{"formula": "MnAu2", "sg": "I4/mmm", "xc": "DFT (PBEsol)", "lowest zone-center optical phonon frequency (negative if imaginary) [cm⁻¹]": 114.6}